The Be_B-Si_B associate in h-BN [P6_3/mmc] (at the measured lattice, charge +1, spin 1/2, about C1 symmetry, nucleus: B with 3 N at 1.42 to 1.46 Å, 1.46 Å from the atom with the most spin) was studied in r2SCAN on HSE06 geometries (remark: in a test radical the isotropic part was over 25% off the all-electron value), where its isotropic ¹¹B hyperfine coupling a equals -17.1 MHz and its axial ¹¹B hyperfine coupling b (A∥ = a + 2b) equals 2.30 MHz.